Calculated properties

## glassy Ta0.68B0.32
DFT-r2SCAN results
remark: a learned potential made the glass; not converged
Seebeck coefficient at 300 K: 1.6 μV/K

## Ge0.36Sb0.32Te0.32 glass
r²SCAN+rVV10 results
remark: a learned potential made the glass
material density: 5.685 g/cm³
tensile modulus: 33.382 GPa
average number of nearest neighbors per atom: 3.113
average bond distance: 2.715 Å
formation energy E_f: 0.094 eV per atom

## amorphous As40In9Se51
r²SCAN+rVV10 results
remark: a learned potential made the glass
harmonic heat capacity at 500 K: 0.304 J g⁻¹ K⁻¹
harmonic heat capacity at 600 K: 0.306 J g⁻¹ K⁻¹

## Al0.54Sr0.29Si0.17O1.44 glass
a learned potential results
mass density ρm: 3.268 g/cm³
total atomic number density: 70.864 atoms/nm³
⟨CN_cation⟩: 4.921